First-principles data

compound, symmetry, case, functional, result
IrWO4, No. 109, -, DFT-PBE, density of states within about 0.4 eV of the Fermi level 0.487 states/eV per atom; shear modulus (Hill average) 72.33 GPa; Young's modulus (Hill average) 197.5 GPa; elastic constant C11 427.4 GPa; elastic constant C12 44.10 GPa; elastic constant C13 232.2 GPa
Ag5Li2, No. 12, -, DFT-PBEsol, density of states within about 0.2 eV of the Fermi level 0.275 states/eV per atom
Ga2In2As3Sb(11-20) slab, No. 160, d_slab = 8.5 Å, PET-MAD-S 1.6 (machine-learned potential), surface energy 0.55 J/m²
AlBN2, -, "(11-20) film, about 7 Å thick, with As for the outermost N", HSE06@PBE, electron affinity 3.49 eV